Crystal, Space group, Theory, Result
NaEuTiNbO6F, "Imma, no. 74", r²SCAN shifted to the HSE06 gap, index of refraction for a-polarized light (589 nm) 2.31; refractive index n along [010] at λ = 589 nm 2.19; refractive index at 589 nm for light polarized along c 2.21
KNa3WO5, "C2/m, no. 12", r²SCAN shifted to the HSE06 gap, refractive index n along [010] at λ = 589 nm 1.73; refractive index along c* at a wavelength of 589 nm 1.75; index of refraction for a-polarized light (589 nm) 1.86
K3Ca2WO6, "C2/m, no. 12", r²SCAN+U shifted to the HSE06 gap, refractive index n along [010] at λ = 589 nm 1.88; n(589 nm) for E ⊥ bc 1.90; refractive index at 589 nm for light polarized along c 1.97
Cs(HF)(H2PO4), "Pbca, no. 61", r²SCAN shifted to the HSE06 gap, index of refraction for a-polarized light (589 nm) 1.50; refractive index n along [010] at λ = 589 nm 1.50; refractive index at 589 nm for light polarized along c 1.49
CsGd2CuSeS3, Cmcm, r²SCAN+rVV10 shifted to the HSE06 gap, index of refraction for a-polarized light (589 nm) 2.64; refractive index n along [010] at λ = 589 nm 2.52; refractive index at 589 nm for light polarized along c 2.68
Na3Y3PdO8, "R-3m, no. 166", r²SCAN shifted to the HSE06 gap, real part of the refractive index at 589 nm with the electric field perpendicular to c 2.08; refractive index at 589 nm for light polarized along c 1.89
Rb3AcBi2S6, "C2/m, no. 12", r²SCAN+rVV10 shifted to the HSE06 gap, refractive index along c* at a wavelength of 589 nm 2.52; refractive index n along [010] at λ = 589 nm 2.75; index of refraction for a-polarized light (589 nm) 2.75
Cs2KTaPo4, "I-42m, no. 121", r²SCAN shifted to the HSE06 gap+SOC, real part of the refractive index at 589 nm with the electric field perpendicular to c 2.86; refractive index at 589 nm for light polarized along c 2.94
Sr2HfCl8, "C2/m, no. 12", r²SCAN+rVV10 shifted to the HSE06 gap, "refractive index n along [010] at λ = 589 nm 1.77; n (λ = 589 nm, E at 13° to c) 1.79; refractive index at 589 nm in a direction 24° from the a axis 1.82"
Ca3Si4, "P63/m, no. 176", r²SCAN shifted to the HSE06 gap, real part of the refractive index at 589 nm with the electric field perpendicular to c 4.20; refractive index at 589 nm for light polarized along c 4.33
AgMnF4·4H2O, P21/m, r²SCAN+U+rVV10 shifted to the HSE06 gap, "refractive index at 589 nm in a direction 48° from the a axis 1.54; refractive index n along [010] at λ = 589 nm 1.57; n (λ = 589 nm, E at 34° to c) 1.65"
CaLaBiTe, "R3m, no. 160", r²SCAN+rVV10 shifted to the HSE06 gap, real part of the refractive index at 589 nm with the electric field perpendicular to c 3.91; refractive index at 589 nm for light polarized along c 3.76